First-principles data

At the GW (G₀W₀@PBE) level, ordered AlP0.5As0.5 [R3m, rhombohedral] (-3.6% biaxial strain in the (11-20) plane) shows a calculated VBM–CBM gap of 1.5 eV. According to DFT-PBEsol, BaPbTi2O6 [Amm2, orthorhombic] (remark: doubtful) has a hole effective mass (harmonic mean over directions) of 0.921 m_0. At the DFT-PBE level, Zr3Si3N8 [P-6, hexagonal] (-1.6% biaxial strain in the (0001) plane) shows a perpendicular strain ε⊥ along the (0001) normal of 0.835 %. According to DFT-PBEsol, Ta4FeTe4Se4 [F-43m] (remark: not the ground state) has a mean atomic volume of 24 A^3/atom. According to DFT-PBEsol, ordered SnS1.25Se0.75 [Cm, monoclinic] (+0.8% uniaxial strain along [100]) (remark: doubtful) has a hole effective mass (harmonic mean over directions) of 0.557 m_0. At the DFT-PBEsol level, orthorhombic Ag2SO4 [Fddd] (-2% biaxial strain in the (100) plane) (remark: doubtful) shows a hole effective mass (harmonic mean over directions) of 1.199 m_0. At the DFT (LDA) level, a sheet of VNbTe4 shows a vacuum work function of 5.2 eV. According to DFT (LDA), CdZn3Se2Te2 [Pm] (at 1.5 GPa) (remark: doubtful) has a hole effective mass (harmonic mean over directions) of 0.436 m_0. At the optB88-vdW level, RbLiTa2O6 [Pmm2] (+2% uniaxial strain along [100]) shows an electron band mass of 0.51 m_0. According to PW91, TaVSe5 [I4mm, tetragonal] has a density of states N(E) averaged over approximately EF ± 0.2 eV of 0.530 states/eV per atom, a spin polarization P close to the Fermi level of 49.63 % and a largest on-site spin moment of 1.187 μB. At the HSE06@PBE level, ZnSiCS [P3m1, trigonal] shows a calculated VBM–CBM gap of 2.4 eV. At the DFT-PBE level, MgCd3Zn4O8 [P3m1] (+0.75% biaxial strain in the (0001) plane) shows a unit-cell parameter a of 3.423 angstrom, a cell length c of 22.29 angstrom, a density of 5.516 g/cm3, an average nearest-neighbour interatomic distance of 2.033 angstrom, a shortest bond length from Zn to its first coordination sphere of 1.978 angstrom and a longest center-to-vertex distance in the Zn coordination polyhedron of 2.064 angstrom.